DFT results

At the PBEsol on HSE06 geometries level, W on Hf's site next to a vacancy of O in monoclinic HfO2 (space group P21/c) (charge 0, spin 1, on the O site with 4 Hf at a mean 2.20 Å, about C1 symmetry, nucleus: O with 2 Hf at 2.04 to 2.10 Å and 1 W at 2.06 Å, 2.06 Å from the atom with the most spin) shows a ¹⁷O Fermi contact term of 2.62 MHz, an anisotropic part b of the ¹⁷O hyperfine interaction (A∥ = a_iso + 2b) of -3.20 MHz, a quadrupolar coupling constant χ of oxygen-17 of -2.49 MHz and a spin density integrated over the atom's Voronoi cell of 0.102 electrons.
At the HSE06 level, Y on Al's site next to Y on Al's site in α-Al2O3 (space group R-3c) (charge +2, spin 1, about C1 symmetry, nucleus: O with 3 Al at 1.85 to 1.90 Å and 1 Y at 2.15 Å, 2.28 Å from the atom with the most spin) shows a ¹⁷O Fermi contact term of -16.0 MHz, an anisotropic part b of the ¹⁷O hyperfine interaction (A∥ = a_iso + 2b) of -13.2 MHz, a quadrupolar coupling constant χ of oxygen-17 of -2.08 MHz, an asymmetry of the EFG tensor of 0.70, a spin density integrated over the atom's Voronoi cell of 0.150 electrons and a site-projected net spin of s character (PAW sphere) of 0.005 electrons.
At the PBEsol on HSE06 geometries level, F on the O site neighboring Ta on the Hf site in ordered Hf0.5Zr0.5O2 (space group Pc) (polar orthorhombic phase, Hf and Zr in alternate (001) planes, charge -1, spin 1/2, on the O site with 2 Hf and 2 Zr at a mean 2.19 Å, about C1 symmetry, nucleus: O with 2 Zr at 2.04 to 2.21 Å and 1 Hf at 2.11 Å, 3.56 Å from the atom with the most spin) (remark: this charge is never the stable one) shows a ¹⁷O Fermi contact term of -8.13 MHz, an anisotropic part b of the ¹⁷O hyperfine interaction (A∥ = a_iso + 2b) of -2.72 MHz, a quadrupolar coupling constant χ of oxygen-17 of 1.21 MHz and a spin density integrated over the atom's Voronoi cell of 0.038 electrons.
According to r2SCAN on HSE06 geometries, La on the Hf site neighboring an O-site vacancy in HfSiO4 (hafnium(IV) silicate) (space group I41/amd) (charge +2, spin 1/2, about C1 symmetry, nucleus: O with 1 Si at 1.64 Å and 2 Hf at 2.11 to 2.26 Å, 2.68 Å from the atom with the most spin) (remark: the defect's images may have set the spin's place; in a test radical the isotropic part was over 25% off the all-electron value) has a ¹⁷O Fermi contact term of -5.84 MHz and an anisotropic part b of the ¹⁷O hyperfine interaction (A∥ = a_iso + 2b) of -2.67 MHz.
At the HSE06 level, Nb on the Zr site neighboring the H interstitial in monoclinic zirconium(IV) oxide (space group P21/c) (charge -1, spin 1/2, about C1 symmetry, nucleus: O with 3 Zr at 2.13 to 2.23 Å and 1 Nb at 2.24 Å, 2.24 Å from the atom with the most spin) shows a ¹⁷O Fermi contact term of 0.72 MHz, an anisotropic part b of the ¹⁷O hyperfine interaction (A∥ = a_iso + 2b) of -3.07 MHz, a quadrupolar coupling constant χ of oxygen-17 of -1.17 MHz, an asymmetry of the EFG tensor of 0.30, a spin density integrated over the atom's Voronoi cell of 0.026 electrons and a N_p↑ − N_p↓ in the atom's PAW sphere of 0.004 electrons.
At the HSE06 level, Li on the Ga site neighboring S on the O site in beta-gallium sesquioxide (space group C2/m) (charge +1, spin 1/2, on the Ga site with 4 O at a mean 1.84 Å and the O site with 3 Ga at a mean 1.91 Å, about C1 symmetry, nucleus: O with 1 S at 1.59 Å, 1 Ga at 1.94 Å and 1 Li at 1.94 Å, 1.59 Å from the atom with the most spin) (remark: this charge is never the stable one) shows a ¹⁷O Fermi contact term of -14.5 MHz, an anisotropic part b of the ¹⁷O hyperfine interaction (A∥ = a_iso + 2b) of -25.9 MHz, a quadrupolar coupling constant χ of oxygen-17 of -10.1 MHz, an asymmetry of the EFG tensor of 0.71, a spin density integrated over the atom's Voronoi cell of 0.140 electrons and a site-projected net spin of s character (PAW sphere) of 0.003 electrons.
At the r2SCAN on HSE06 geometries level, Pt on the Mg site in B1 magnesium monoxide (charge 0, spin 1, about Oh symmetry, nucleus: O with 5 Mg at 2.02 to 2.12 Å and 1 Pt at 2.23 Å, 2.23 Å from the atom with the most spin, mean of 6 alike) (remark: in a test radical the isotropic part was over 25% off the all-electron value) shows a ¹⁷O Fermi contact term of -41.2 MHz and an anisotropic part b of the ¹⁷O hyperfine interaction (A∥ = a_iso + 2b) of -9.44 MHz.
At the HSE06 level, Al on Si's site next to interstitial Li in alpha-quartz SiO2 (space group P3221) (charge +1, spin 1/2, about C1 symmetry, nucleus: O with 1 Si at 1.61 Å, 1 Al at 1.73 Å and 1 Li at 1.96 Å, 2.76 Å from the atom with the most spin) (remark: HSE06, which gave the structure, may spread the hole too far) shows a ¹⁷O Fermi contact term of -4.60 MHz, an anisotropic part b of the ¹⁷O hyperfine interaction (A∥ = a_iso + 2b) of -12.4 MHz, a quadrupolar coupling constant χ of oxygen-17 of -3.36 MHz, an asymmetry of the EFG tensor of 0.74, a spin density integrated over the atom's Voronoi cell of 0.070 electrons and a site-projected net spin of s character (PAW sphere) of 0.001 electrons.
According to PBEsol on HSE06 geometries, Ir on the Ge site in rutile germanium(IV) oxide (space group P42/mnm) (charge +1, spin 1, about D2h symmetry, nucleus: O with 2 Ge at 1.89 to 1.95 Å and 1 Ir at 1.93 Å, 1.93 Å from the atom with the most spin, mean of 4 alike) has a ¹⁷O Fermi contact term of -3.51 MHz, an anisotropic part b of the ¹⁷O hyperfine interaction (A∥ = a_iso + 2b) of -11.9 MHz, a quadrupolar coupling constant χ of oxygen-17 of 5.66 MHz and a spin density integrated over the atom's Voronoi cell of 0.145 electrons.
According to HSE06, Co on the Ti site in anatase titanium(IV) oxide (space group I41/amd) (charge 0, spin 1/2, about C2v symmetry, nucleus: O with 3 Ti at 1.93 to 1.98 Å, 3.83 Å from the atom with the most spin, mean of 4 alike) (remark: a lower, rearranged state exists) has a ¹⁷O Fermi contact term of -0.93 MHz, an anisotropic part b of the ¹⁷O hyperfine interaction (A∥ = a_iso + 2b) of -0.82 MHz, a quadrupolar coupling constant χ of oxygen-17 of -1.30 MHz, an asymmetry of the EFG tensor of 0.53, a spin density integrated over the atom's Voronoi cell of 0.004 electrons and a N_p↑ − N_p↓ in the atom's PAW sphere of 0.004 electrons.